Calculated properties

CaPb [P4/mmm], (110) surface, 12.6 Å film; HSE06 hybrid DFT (remark: doubtful: it includes the strain energy of another functional's geometry); surface energy per unit area: 0.52 J m-2
Hf2FePtSb2 [I-42d], (110) surface, 10.9 Å film; r2SCAN meta-GGA; surface energy per unit area: 1.76 J m-2